Calculated properties

Ga-Zn-O in the amorphous phase (Ga:Zn at. ratio 1:1), O atom (bonded to 1 Ga and 3 Zn; 3.01 Å from the defect) at interstitial H (charge -1; as a hydroxyl; nearest metals Zn at 2.2 Å, Ga at 2.5 Å, Zn at 2.5 Å, Zn at 2.7 Å and Ga at 3.0 Å)
functional: r²SCAN
remark: not checked against measurements; a learned potential made the glass; metals trap two of the electrons; without the cell's charged background, about 0.2 eV higher per unit of positive charge; with the core hole its sign may differ
O 1s BE shift (initial state only) vs. mean O BE of the defect-free film: 0.03 eV
initial-state chemical shift of the O 1s XPS binding energy from the same atom's defect-free value: -0.57 eV

amorphous In-Ga-Zn-O (In:Ga:Zn = 1:3:6), O atom (bonded to 1 Ga and 2 Zn; 3.00 Å from the defect) at an O vacancy (charge +2; the missing O was bonded to 1 Ga and 3 Zn; nearest metals Zn at 2.0 Å, Zn at 2.0 Å, Ga at 2.2 Å, Zn at 2.8 Å and Ga at 3.0 Å)
functional: r²SCAN
remark: not checked against measurements; a learned potential made the glass; includes a lasting rearrangement of the glass; without the cell's charged background, about 0.2 eV higher per unit of positive charge; with the core hole its sign may differ
O 1s BE shift (initial state only) vs. mean O BE of the defect-free film: -0.46 eV
initial-state chemical shift of the O 1s XPS binding energy from the same atom's defect-free value: 0.09 eV

amorphous In-Zn oxide (In:Zn = 5:1), O atom (bonded to 2 In and 1 Zn; 3.30 Å from the defect) at interstitial H (charge -1; as H on metal; nearest metals In at 1.9 Å, In at 2.0 Å, In at 2.8 Å, Zn at 3.0 Å and In at 3.2 Å)
functional: r²SCAN
remark: not checked against measurements; a learned potential made the glass; usually not the lowest form at this charge; includes a lasting rearrangement of the glass; without the cell's charged background, about 0.2 eV higher per unit of positive charge; with the core hole its sign may differ
O 1s BE shift (initial state only) vs. mean O BE of the defect-free film: -0.04 eV
initial-state chemical shift of the O 1s XPS binding energy from the same atom's defect-free value: 0.05 eV

Ga-Zn-O in the amorphous phase (Ga:Zn at. ratio 5:1), O atom (bonded to 2 Ga and 1 Zn; 2.59 Å from the defect) at interstitial H (charge -1; as H on metal; nearest metals Ga at 1.6 Å, Ga at 2.3 Å, Ga at 2.8 Å, Ga at 2.9 Å and Zn at 3.0 Å)
functional: r²SCAN
remark: not checked against measurements; a learned potential made the glass; usually not the lowest form at this charge; without the cell's charged background, about 0.2 eV higher per unit of positive charge; with the core hole its sign may differ
O 1s BE shift (initial state only) vs. mean O BE of the defect-free film: -0.26 eV
initial-state chemical shift of the O 1s XPS binding energy from the same atom's defect-free value: -0.52 eV

amorphous Ga-Zn oxide (Ga:Zn = 2:1), O atom (bonded to 1 Ga and 2 Zn; 2.79 Å from the defect) at interstitial H (charge -1; as a hydroxyl; nearest metals Zn at 2.3 Å, Ga at 2.5 Å, Ga at 3.1 Å, Zn at 3.4 Å and Ga at 3.4 Å)
functional: r²SCAN
remark: not checked against measurements; a learned potential made the glass; metals trap two of the electrons; without the cell's charged background, about 0.2 eV higher per unit of positive charge; with the core hole its sign may differ
O 1s BE shift (initial state only) vs. mean O BE of the defect-free film: -0.36 eV
initial-state chemical shift of the O 1s XPS binding energy from the same atom's defect-free value: -0.19 eV

In-Ga-O in the amorphous phase (In:Ga at. ratio 2:1), O atom (bonded to 2 In and 1 Ga; 3.46 Å from the defect) at an O vacancy holding one H (charge -1; as H on metal; the missing O was bonded to 1 In and 2 Ga; nearest metals In at 1.5 Å, Ga at 2.1 Å, Ga at 2.1 Å, In at 3.2 Å and Ga at 3.4 Å)
functional: r²SCAN
remark: not checked against measurements; a learned potential made the glass; the structure isn't a minimum in HSE06; it may ionize in a larger cell; metals trap two of the electrons, and in HSE06 such forms are almost never as stable as charge +1; without the cell's charged background, about 0.2 eV higher per unit of positive charge; with the core hole its sign may differ
O 1s BE shift (initial state only) vs. mean O BE of the defect-free film: -0.10 eV
initial-state chemical shift of the O 1s XPS binding energy from the same atom's defect-free value: -0.23 eV

amorphous InGaZnO4 of low density (5.53 g/cm³), O atom (bonded to 1 In, 1 Ga and 1 Zn; 3.70 Å from the defect) at an O vacancy holding one H (charge -1; as H on metal; the missing O was bonded to 3 In and 1 Zn; nearest metals Zn at 2.1 Å, In at 2.3 Å, In at 2.5 Å, In at 2.5 Å and In at 2.8 Å)
functional: r²SCAN
remark: not checked against measurements; a learned potential made the glass; it may ionize in a larger cell; metals trap two of the electrons, and in HSE06 such forms are almost never as stable as charge +1; without the cell's charged background, about 0.2 eV higher per unit of positive charge; with the core hole its sign may differ
O 1s BE shift (initial state only) vs. mean O BE of the defect-free film: -0.07 eV
initial-state chemical shift of the O 1s XPS binding energy from the same atom's defect-free value: -0.04 eV

In-Ga-O in the amorphous phase (In:Ga at. ratio 1:1), O atom (bonded to 2 In and 1 Ga; 2.89 Å from the defect) at interstitial H (charge -1; as H on metal; nearest metals Ga at 1.7 Å, Ga at 2.0 Å, In at 3.1 Å, In at 3.1 Å and In at 3.3 Å)
functional: r²SCAN
remark: not checked against measurements; a learned potential made the glass; usually not the lowest form at this charge; without the cell's charged background, about 0.2 eV higher per unit of positive charge; with the core hole its sign may differ
O 1s BE shift (initial state only) vs. mean O BE of the defect-free film: 0.18 eV
initial-state chemical shift of the O 1s XPS binding energy from the same atom's defect-free value: -0.03 eV

amorphous In-Ga-Zn oxide (In:Ga:Zn = 3:1:2), O atom (bonded to 3 In and 1 Zn; 3.62 Å from the defect) at interstitial H (charge -1; as a hydroxyl; nearest metals Ga at 2.3 Å, In at 2.6 Å, In at 2.8 Å, In at 2.8 Å and Ga at 3.0 Å)
functional: r²SCAN
remark: not checked against measurements; a learned potential made the glass; it may ionize in a larger cell; metals trap two of the electrons, and in HSE06 such forms are almost never as stable as charge +1; without the cell's charged background, about 0.2 eV higher per unit of positive charge; with the core hole its sign may differ
O 1s BE shift (initial state only) vs. mean O BE of the defect-free film: -0.23 eV
initial-state chemical shift of the O 1s XPS binding energy from the same atom's defect-free value: 0.15 eV

In$_{2}$O$_{3}$ in the amorphous state, O atom (bonded to 3 In; 3.48 Å from the defect) at an O vacancy (charge +2; the missing O was bonded to 3 In; nearest metals In at 2.0 Å, In at 2.1 Å, In at 2.2 Å, In at 3.4 Å and In at 3.6 Å)
functional: r²SCAN
remark: not checked against measurements; a learned potential made the glass; without the cell's charged background, about 0.2 eV higher per unit of positive charge; with the core hole its sign may differ
O 1s BE shift (initial state only) vs. mean O BE of the defect-free film: -0.40 eV
initial-state chemical shift of the O 1s XPS binding energy from the same atom's defect-free value: -0.14 eV

amorphous In-Ga-Zn-O (In:Ga:Zn = 1:3:2), O atom (bonded to 2 Ga and 1 Zn; 3.40 Å from the defect) at an O vacancy (charge 0; the missing O was bonded to 1 In and 2 Zn; nearest metals Zn at 1.8 Å, In at 1.8 Å, Zn at 1.8 Å, In at 3.4 Å and In at 3.4 Å)
functional: r²SCAN
remark: not checked against measurements; a learned potential made the glass; with the core hole its sign may differ
O 1s BE shift (initial state only) vs. mean O BE of the defect-free film: 0.02 eV
initial-state chemical shift of the O 1s XPS binding energy from the same atom's defect-free value: 0.04 eV

amorphous In-Ga-Zn-O (In:Ga:Zn = 2:3:1), O atom (bonded to 3 Ga; to 1 In and 3 Ga without the defect; 3.48 Å from the defect) at an O vacancy holding one H (charge +1; as H on metal; the missing O was bonded to 1 In, 2 Ga and 1 Zn; nearest metals Ga at 2.0 Å, Zn at 2.1 Å, In at 2.3 Å, Ga at 2.4 Å and Ga at 3.4 Å)
functional: r²SCAN
remark: not checked against measurements; a learned potential made the glass; includes a lasting rearrangement of the glass; without the cell's charged background, about 0.2 eV higher per unit of positive charge; with the core hole its sign may differ
O 1s BE shift (initial state only) vs. mean O BE of the defect-free film: 0.09 eV
initial-state chemical shift of the O 1s XPS binding energy from the same atom's defect-free value: -0.21 eV

amorphous In-Ga-Zn oxide (In:Ga:Zn = 2:1:2), O atom (bonded to 1 In, 1 Ga and 2 Zn; 3.71 Å from the defect) at an O vacancy holding one H (charge +1; as H on metal; the missing O was bonded to 2 In and 1 Zn; nearest metals In at 2.0 Å, Zn at 2.1 Å, In at 2.1 Å, Zn at 2.9 Å and Ga at 3.6 Å)
functional: r²SCAN
remark: not checked against measurements; a learned potential made the glass; without the cell's charged background, about 0.2 eV higher per unit of positive charge; with the core hole its sign may differ
O 1s BE shift (initial state only) vs. mean O BE of the defect-free film: 0.37 eV
initial-state chemical shift of the O 1s XPS binding energy from the same atom's defect-free value: 0.07 eV

amorphous In-Ga-Zn-O (In:Ga:Zn = 3:2:1), O atom (bonded to 3 In and 1 Ga; 3.17 Å from the defect) at interstitial H (charge -1; as H on metal; nearest metals Zn at 1.6 Å, In at 1.9 Å, In at 2.8 Å, Ga at 3.1 Å and In at 3.4 Å)
functional: r²SCAN
remark: not checked against measurements; a learned potential made the glass; usually not the lowest form at this charge; includes a lasting rearrangement of the glass; without the cell's charged background, about 0.2 eV higher per unit of positive charge; with the core hole its sign may differ
O 1s BE shift (initial state only) vs. mean O BE of the defect-free film: 0.36 eV
initial-state chemical shift of the O 1s XPS binding energy from the same atom's defect-free value: -0.05 eV

amorphous In-Ga-Zn-O (In:Ga:Zn = 4:1:1), O atom (bonded to 3 In and 1 Ga; 3.60 Å from the defect) at interstitial H (charge -1; as a hydroxyl; nearest metals Zn at 2.4 Å, In at 2.7 Å, In at 3.1 Å, Ga at 3.1 Å and Ga at 3.2 Å)
functional: r²SCAN
remark: not checked against measurements; a learned potential made the glass; it may ionize in a larger cell; metals trap two of the electrons, and in HSE06 such forms are almost never as stable as charge +1; includes a lasting rearrangement of the glass; without the cell's charged background, about 0.2 eV higher per unit of positive charge; with the core hole its sign may differ
O 1s BE shift (initial state only) vs. mean O BE of the defect-free film: 0.27 eV
initial-state chemical shift of the O 1s XPS binding energy from the same atom's defect-free value: 0.03 eV

amorphous In-Ga-Zn-O (In:Ga:Zn = 3:1:1), O atom (bonded to 1 In, 1 Ga and 1 Zn; 2.73 Å from the defect) at an O vacancy (charge +2; the missing O was bonded to 2 In and 2 Zn; nearest metals Zn at 2.1 Å, In at 2.2 Å, In at 2.4 Å, Zn at 3.1 Å and In at 3.8 Å)
functional: r²SCAN
remark: not checked against measurements; a learned potential made the glass; without the cell's charged background, about 0.2 eV higher per unit of positive charge; with the core hole its sign may differ
O 1s BE shift (initial state only) vs. mean O BE of the defect-free film: 0.12 eV
initial-state chemical shift of the O 1s XPS binding energy from the same atom's defect-free value: 0.12 eV